Calculated properties

r2SCAN+rVV10 predicts that the K(110)–rock salt-type TaN(001) interface has a contact angle of 0 deg and a metal–substrate distance of 2.78 angstrom.

r2SCAN+rVV10 gives the Pt(111)–rutile-type TiO2(100) interface (remark: this method failed a lab check: a work of adhesion's change between two substrates) a contact angle of 134 deg.

r2SCAN+rVV10 gives Ir(001) on TaN(001) (rock salt structure) (remark: this method failed its lab check) a contact angle of 65 deg.